{"compound": "Mg4 N6 Ti3", "space_group": "R3", "method": "DFT-r2SCAN", "net moment [μB per atom]": 0.00}
{"compound": "Ge3 Ni7", "space_group": "C2/c", "method": "DFT-r2SCAN", "volume [Å³ per atom]": 11.5}
{"compound": "Ge4 S6 Si1", "space_group": "Cc", "method": "r2SCAN+rVV10", "energy of formation [eV per atom]": -0.30}
{"compound": "Ba24 Be1 Hf5 O36(2-10)", "space_group": "P-1", "method": "DFT-r2SCAN", "surface energy [J/m²]": 0.59}